DFT results

Calculations on an In atom (bonded to 5 O; to 4 O without the defect; 2.72 Å from the defect) at interstitial H (charge -1; as a hydroxyl; nearest metals Ga at 2.6 Å, In at 2.7 Å, In at 2.9 Å, In at 2.9 Å and Ga at 2.9 Å) in amorphous In-Ga oxide (In:Ga = 1:1) with LAK on r2SCAN geometries (remark: such values missed their lab check, which had only other elements; a learned potential made the glass; metals trap two of the electrons, and in HSE06 such forms are almost never as stable as charge +1) yield a ¹¹⁵In C_Q of 311 MHz.

With r2SCAN, we obtain for In on Nb's site in Nb2N in P-31m (remark: not checked against measurements) a dissolution energy of In with elemental bulk In and Nb as reference states of 2.87 eV.

Calculations on the Zr–S complex (Zr_{Hf}–S_{O}) in baddeleyite-type hafnia (charge 0, on the O site with 3 Hf at 2.04 to 2.14 Å, atom: Zr with 6 O at 2.04 to 2.28 Å and 1 S at 2.55 Å, part of the defect) with r2SCAN ΔSCF (remark: such values missed their lab check, which had only other elements) yield a ΔEB(Zr 3d) relative to Zr_Hf (q = 0) of -0.15 eV, an initial-state term of ΔEB(Zr 3d) (reference: Zr on the Hf site, defect charge 0) of 0.04 eV and a Zr 3d XPS shift due to final-state effects (referenced to zirconium substituting for hafnium in the 0 charge state) of -0.19 eV.

Calculations on an In atom (bonded to 6 O; 3.33 Å from the defect) at interstitial H (charge +1; as a hydroxyl; nearest metals In at 2.4 Å, Zn at 2.6 Å, In at 2.6 Å, In at 2.9 Å and Ga at 3.0 Å) in amorphous In-Ga-Zn oxide (In:Ga:Zn = 3:1:1) with HSE06 on r2SCAN geometries (remark: such values missed their lab check, which had only other elements; a learned potential made the glass; the sign means little, as η is near 1) yield a ¹¹⁵In C_Q of -129 MHz.

Calculations on the reaction SiF3CH3* → SiF2CH3* + F* on Si-terminated HfSi(210) (axes b < c < a) with r2SCAN+rVV10//rev-vdW-DF2 (remark: the same calculation in rev-vdW-DF2 missed its lab check; DFT didn't follow the whole path) yield a transition-state energy relative to the adsorbed reactant of 0.52 eV and a transition-state energy referenced to the vapor-phase reactant of -0.17 eV.

Calculations on a free-standing (101) film of 6 cation layers cut from tetragonal (P42/nmc) ZrO2 (indexed on a 3.6 × 3.6 × 5.2 Å cell, with 2 H2O taken up on each face, doped with 2 Y for Zr and 1 O vacancy per 45 Å² cell, dopants in the outermost cation layer) with LDA on r2SCAN+rVV10 geometries (remark: not checked against measurements) yield a dopant solution energy (bixbyite Y2O3 consumed, monoclinic ZrO2 formed) of -0.795 eV per Y.

With r2SCAN molecular dynamics, we obtain for one impact of a neutral 5 eV O atom on NH2/NH-terminated amorphous Si3N4 after structural rearrangement (incidence along the surface normal, lateral distance 1.12 Å to the N atom 4.2 Å below the top and 0.41 Å to the Si atom 5.2 Å below the top, slab temperature 0 K, at peak projectile force) (remark: the total energy wasn't well conserved; one trajectory, not a mean; a learned potential made the glass) an E_kin of the projectile of 2.53 eV.

Calculations on a Bi dopant on an In site in bixbyite indium(III) oxide (charge +1, spin 1/2, on the In site with 6 O at a mean 2.19 Å, about C2 symmetry, nucleus: In with 6 O at 2.12 to 2.26 Å, 3.42 Å from the atom with the most spin, mean of 2 alike) with r2SCAN on HSE06 geometries (remark: the sign means little, as η is near 1) yield a ¹¹⁵In nuclear quadrupole coupling constant of -80.6 MHz.

With DD-r2SCAN, we obtain for Co on Cd's site in zinc-blende CdTe in F-43m (in its lowest form at each charge) (remark: not checked against measurements) an isotropic elastic dipole in charge state 0 (positive for lattice expansion) of -4.2 eV.

Calculations on the elementary step *Si3H8 → *SiH3SiH2SiH2 + *H on the Ni/Si-terminated (010) facet of NiSi in the cell setting with b < a < c with RPBE//rev-vdW-DF2 (remark: not checked against measurements; an adsorbate has partly split) yield a surface reaction energy ΔE, each adsorbate in its own cell of -0.84 eV.

Calculations on a C atom (in C5H5Co; bonded to H, 2 C and Co; one of 5 alike) of the adsorbed product of the step O-H* + CoCp2 → O-Co(C5H5)* + CpH on hydroxylated α-Al2O3(0001), with 15.3 bridging OH per nm² (coverage 0.73 per nm²) with HSE06 ΔSCF on r2SCAN+rVV10 geometries (remark: its lab check passed, but had no case like this; the program warned about the relaxation's electronic state; the product may have lower forms) yield an EB(C 1s) (adsorbate-free surface E_vac = 0, calibrated to one experimental line) of 288.49 eV.

With r2SCAN, we obtain for an O atom (bonded to 2 Ga and 1 Zn; 3.21 Å from the defect) (the higher in coupling of 2 such) at an O vacancy holding one H (charge -1; as H on metal; the missing O was bonded to 3 Ga; nearest metals Ga at 1.6 Å, Ga at 1.7 Å, Ga at 2.1 Å, Ga at 3.2 Å and Ga at 3.6 Å) in amorphous Ga-Zn-O with Ga:Zn = 5:1 (remark: such values missed their lab check; a learned potential made the glass; metals trap two of the electrons; the sign means little, as η is near 1) a NQCC C_Q for ¹⁷O of 5.33 MHz and a ηQ of 0.92.

Calculations on the reaction SiH2Cl2(g) → SiHCl2* + H* (dissociative adsorption) at neighbouring atoms of two dimers in one row (bare Si and bare Si) on clean Si(001)-2x1 (periodic surface cell, 2.36 nm²) with transition-state theory on rev-vdW-DF2//r2SCAN+rVV10 (remark: r2SCAN+rVV10 missed its lab check on barriers; the path was followed in a higher electronic state) yield a log10[k(800 °C)/s⁻¹], starting from the adsorbed state of 10.3 and a log10[k(1000 °C)/s⁻¹], starting from the adsorbed state of 10.6.

Calculations on one F atom replacing one O atom in amorphous In-Ga-Zn oxide (In:Ga:Zn atomic ratio 1:1:2) (averaged over 4 sites where the replaced O was coordinated by 2 Ga and 1 Zn) with HSE06 (remark: a learned potential made the glass; not checked against measurements) yield a Fermi level, counted upwards from the conduction band minimum, at which the ion takes two electrons and parts into a neutral O vacancy and a distant ion (charge +1) of 0.41 eV.

Calculations on a Bi dopant on a S site in Ge4Se3S in P-1 (ordered alloy) with r2SCAN+rVV10 with HSE06 band edges (remark: this method missed its lab check) yield a highest stable charge q of 1 e and a lowest stable charge state of -1 e.

Calculations on the Te–N complex (Te_{As}–N_{As}) in gallium arsenide (charge +1, Cs symmetry, local vibrational mode: the highest of 3, mainly a stretch of Ga-N) with r2SCAN yield a harmonic frequency ω of 483 cm^-1, a harmonic wavenumber for a supercell of 64 lattice sites with single-k-point sampling of 490 cm^-1 and a harmonic vibrational frequency with the defect's ¹⁴N replaced by ¹⁵N of 468 cm^-1.